DFT-HSE06 run on orthorhombic SiS2 (Ibam) finished: calculated band-gap energy = 3.84 eV
DFT-PBEsol run on Cd2MgSr2 (Immm) finished: net magnetic moment μ = 0.00 Bohr magnetons per atom